First-principles data

RhV (Cmmm)
functional: DFT-HSE06
formation energy: -0.6 eV atom⁻¹

Pb2CdSnSe2S2 (P2/m), 2 + 2 superlattice
functional: DFT-PBEsol
formation energy: -0.5 eV atom⁻¹

Sr3Zn (P4/mmm)
functional: BEEF-vdW
remark: doubtful: it includes the strain energy of another functional's geometry
formation energy: -0.1 eV atom⁻¹

O2Sr (C2/c)
functional: DFT-HSE06
formation energy: -2.0 eV atom⁻¹
experiment: O2Sr (tetragonal, I4/mmm): formation enthalpy -633.5 kJ/mol (298 K)

CuGaTi4Zn6 (P2/m), (1+1) SL
functional: PET-OMat-S (machine-learned potential)
formation energy: -0.2 eV atom⁻¹

BCuHg2Se4 (I-4)
functional: DFT-PBEsol
formation energy: -0.2 eV atom⁻¹

GeHf3N (Cmcm)
functional: DFT-PBEsol
formation energy: -1.3 eV atom⁻¹

Br4CuIn (I-4)
functional: revTPSS
remark: doubtful: it includes the strain energy of another functional's geometry
formation energy: -0.7 eV atom⁻¹

BiNiRhSbSr (P4/nmm), (1+1) SL
functional: DFT-PBEsol
formation energy: -0.5 eV atom⁻¹

CoMoRu (P63/mmc)
functional: r²SCAN-L
remark: doubtful: it includes the strain energy of another functional's geometry
formation energy: 0.0 eV atom⁻¹

S2SeSnTeZr (Cc), (1+1) SL
functional: DFT-PBEsol
formation energy: -0.8 eV atom⁻¹

C2Gd2Ir3Rh3 (R-3m), (1+1) SL
functional: DFT-r2SCAN
remark: doubtful: it includes the strain energy of another functional's geometry
formation energy: -0.4 eV atom⁻¹